Calculations on an O atom (bonded to 2 In and 1 Zn; to 3 In and 1 Zn without the defect; 2.58 Å from the defect) at an O vacancy (charge +2; the missing O was bonded to 2 In and 2 Zn; nearest metals Zn at 2.3 Å, In at 2.5 Å, Zn at 3.1 Å, Ga at 3.3 Å and In at 3.3 Å) in amorphous InGaZnO4 with a low mass density of 5.24 g cm⁻³ with HSE06 on r2SCAN geometries (remark: such values missed their lab check; a learned potential made the glass) yield a nuclear quadrupole coupling constant C_Q of ¹⁷O of 4.88 MHz.

Calculations on an O atom (bonded to 3 In and 1 Zn; 3.64 Å from the defect) at an O vacancy holding one H (charge +1; as H on metal; the missing O was bonded to 3 In and 1 Zn; nearest metals In at 2.0 Å, In at 2.3 Å, In at 2.5 Å, Zn at 2.6 Å and Zn at 2.6 Å) in a-InZnO (In:Zn = 1:1) with DFT-r2SCAN (remark: such values missed their lab check; a learned potential made the glass) yield a nuclear quadrupole coupling constant C_Q of ¹⁷O of 2.00 MHz and an EFG asymmetry parameter η of 0.53.

With HSE06 on r2SCAN geometries, we obtain for an O atom (bonded to 2 In and 1 Zn; 2.81 Å from the defect) at an O vacancy (charge +2; the missing O was bonded to 2 In and 1 Zn; nearest metals In at 2.2 Å, Zn at 2.4 Å, In at 2.4 Å, In at 3.1 Å and Zn at 3.2 Å) in amorphous In-Ga-Zn oxide (In:Ga:Zn = 2:1:1) (remark: such values missed their lab check; a learned potential made the glass) a nuclear quadrupole coupling constant C_Q of ¹⁷O of 3.21 MHz.

With HSE06 on r2SCAN geometries, we obtain for an O atom (bonded to 3 Ga; 3.67 Å from the defect) at interstitial H (charge -1; as a hydroxyl; nearest metals Ga at 2.3 Å, Ga at 2.5 Å, Ga at 2.6 Å, Zn at 3.1 Å and Zn at 3.1 Å) in amorphous Ga-Zn oxide (Ga:Zn = 1:2) (remark: such values missed their lab check; a learned potential made the glass; metals trap two of the electrons, and in HSE06 such forms are almost never as stable as charge +1) a nuclear quadrupole coupling constant C_Q of ¹⁷O of 6.21 MHz.

With DFT-r2SCAN, we obtain for an O atom (of a hydroxyl; neighbours Ga at 2.12 Å (which has 5 O), In at 2.23 Å (5 O), In at 2.25 Å (5 O); H at 0.989 Å; 0.99 Å from the defect) at interstitial H (charge +1; as a hydroxyl; nearest metals In at 2.4 Å, Ga at 2.6 Å, In at 2.7 Å, In at 2.9 Å and Ga at 3.2 Å) in a-InGaO (In:Ga = 3:1) (remark: such values missed their lab check; a learned potential made the glass) a nuclear quadrupole coupling constant C_Q of ¹⁷O of -4.20 MHz and an EFG asymmetry parameter η of 0.43.

With LAK on r2SCAN geometries, we obtain for an O atom (bonded to 1 In and 2 Ga; to 2 In and 2 Ga without the defect; 2.91 Å from the defect) at an O vacancy holding two H (charge 0; as two H on metals; the missing O was bonded to 2 In and 1 Ga; nearest metals Ga at 1.9 Å, In at 2.1 Å, In at 2.2 Å, Ga at 3.6 Å and In at 3.7 Å) in amorphous In-Ga oxide (In:Ga = 1:1) (remark: such values missed their lab check; a learned potential made the glass) a nuclear quadrupole coupling constant C_Q of ¹⁷O of 4.08 MHz.

With DFT-r2SCAN, we obtain for an O atom (bonded to 2 In and 1 Zn; 3.18 Å from the defect) at an O vacancy holding one H (charge +1; as H on metal; the missing O was bonded to 4 In; nearest metals In at 2.0 Å, In at 2.3 Å, In at 2.4 Å, In at 2.4 Å and In at 3.4 Å) in In-Ga-Zn oxide (amorphous, 3:1:2 metal atomic ratio) (remark: such values missed their lab check; a learned potential made the glass; the structure isn't a minimum in HSE06; includes a lasting rearrangement of the glass) a nuclear quadrupole coupling constant C_Q of ¹⁷O of 4.90 MHz and an EFG asymmetry parameter η of 0.42.

Calculations on an O atom (bonded to 4 In; 3.56 Å from the defect) at an O vacancy (charge +2; the missing O was bonded to 3 In; nearest metals In at 2.4 Å, In at 2.6 Å, In at 2.9 Å, In at 2.9 Å and Zn at 3.2 Å) in In-Ga-Zn oxide (amorphous, 10:1:1 metal atomic ratio) with LAK on r2SCAN geometries (remark: such values missed their lab check; a learned potential made the glass) yield a nuclear quadrupole coupling constant C_Q of ¹⁷O of 1.76 MHz.

Calculations on an O atom (bonded to 2 In, 1 Ga and 1 Zn; 3.00 Å from the defect) at interstitial H (charge +1; as a hydroxyl; nearest metals In at 2.6 Å, Zn at 2.7 Å, In at 2.7 Å, In at 2.7 Å and In at 2.8 Å) in amorphous In-Ga-Zn oxide (In:Ga:Zn = 2:1:2) with HSE06 on r2SCAN geometries (remark: such values missed their lab check; a learned potential made the glass) yield a nuclear quadrupole coupling constant C_Q of ¹⁷O of -1.83 MHz.

Calculations on an O atom (bonded to 2 In and 2 Ga; 3.70 Å from the defect) at an O vacancy holding one H (charge +1; as H on metal; the missing O was bonded to 3 In and 1 Zn; nearest metals In at 2.1 Å, In at 2.3 Å, Zn at 2.3 Å, In at 2.4 Å and Zn at 3.2 Å) in In-Ga-Zn oxide (amorphous, 4:2:3 metal atomic ratio) with DFT-r2SCAN (remark: such values missed their lab check; a learned potential made the glass) yield a nuclear quadrupole coupling constant C_Q of ¹⁷O of 3.30 MHz and an EFG asymmetry parameter η of 0.27.

Calculations on an O atom (bonded to 2 In and 1 Ga; 2.97 Å from the defect) at interstitial H (charge +1; as a hydroxyl; nearest metals In at 2.5 Å, In at 2.7 Å, Ga at 3.0 Å, In at 3.2 Å and In at 3.3 Å) in amorphous In-Ga-Zn oxide (In:Ga:Zn = 1:4:1) with LAK on r2SCAN geometries (remark: such values missed their lab check; a learned potential made the glass) yield a nuclear quadrupole coupling constant C_Q of ¹⁷O of 4.05 MHz.

With HSE06 on r2SCAN geometries, we obtain for an O atom (bonded to 1 In, 1 Ga and 2 Zn; 3.02 Å from the defect) at interstitial H (charge -1; as a hydroxyl; nearest metals Zn at 2.1 Å, In at 2.4 Å, Zn at 2.5 Å, Zn at 2.6 Å and Zn at 2.9 Å) in In-Ga-Zn oxide (amorphous, 5:1:6 metal atomic ratio) (remark: such values missed their lab check; a learned potential made the glass; the structure isn't a minimum in HSE06; it may ionize in a larger cell; metals trap two of the electrons, and in HSE06 such forms are almost never as stable as charge +1; includes a lasting rearrangement of the glass) a nuclear quadrupole coupling constant C_Q of ¹⁷O of -3.33 MHz.

Calculations on an O atom (bonded to 3 In and 1 Zn at 1.92 to 2.38 Å) in a-InZnO (In:Zn = 1:3) (quenched, defect-free, sample ID 2) with r2SCAN with semicore states (remark: such values missed their lab check; a learned potential made the glass) yield a nuclear quadrupole coupling constant C_Q of ¹⁷O of -1.54 MHz.

Calculations on an O atom (bonded to 2 In and 1 Ga at 2.04 to 2.16 Å) in a-InGaO (In:Ga = 2:1) (quenched, defect-free, sample ID 1) with r2SCAN with semicore states (remark: such values missed their lab check; a learned potential made the glass) yield a nuclear quadrupole coupling constant C_Q of ¹⁷O of 3.87 MHz.

Calculations on an O atom (bonded to 4 In at 2.10 to 2.27 Å) in amorphous In2O3 (defect-free, quenched sample 2) with LAK on r2SCAN geometries (remark: such values missed their lab check; a learned potential made the glass) yield a nuclear quadrupole coupling constant C_Q of ¹⁷O of 1.47 MHz.

With LAK on r2SCAN geometries, we obtain for an O atom (bonded to 2 In, 1 Ga and 1 Zn; 3.32 Å from the defect) at an O vacancy holding one H (charge +1; as H on metal; the missing O was bonded to 1 In, 1 Ga and 1 Zn; nearest metals Ga at 2.0 Å, Zn at 2.3 Å, In at 2.7 Å, Zn at 3.3 Å and Zn at 3.5 Å) in amorphous In-Ga-Zn oxide (In:Ga:Zn = 1:3:6) (remark: such values missed their lab check; a learned potential made the glass; includes a lasting rearrangement of the glass) a nuclear quadrupole coupling constant C_Q of ¹⁷O of 4.00 MHz.